formula & space group & method & remark & result \\
\hline
Sc4Rh5Zn & P4/mmm & r2SCAN & metallic, and in good metals electrons carry most of the heat & B/G ratio 2.25; longitudinal elastic wave velocity (vl) 5.61 km/s; transverse elastic wave velocity vt 2.96 km/s; average speed of sound 3.31 km/s; Debye temp. 393 K; κph,min 1.0 W/m·K \\
magnesium metavanadate & P2_1 & r²SCAN shifted to the HSE06 gap & - & long-wavelength limit of the optical refractive index n∞ 2.30; high-frequency dielectric constant ε∞ 5.31; 589 nm refractive index 2.44; Δn (long-wavelength limit) 0.296; optical anisotropy Δn (589 nm) 0.387; νd 12 \\
PaNBr & R-3m & r²SCAN+rVV10 shifted to the HSE06 gap & - & long-wavelength limit of the optical refractive index n∞ 3.68; high-frequency dielectric constant ε∞ 13.6; 589 nm refractive index 1.22; Δn (long-wavelength limit) 0.171; optical anisotropy Δn (589 nm) 0.531; direct optical absorption onset E_onset at 1 μm⁻¹ 0.88 eV \\
K2CrPu3O12 & C2/m & r2SCAN & - & magnetic moment at the Cr site 2.13 Bohr magnetons \\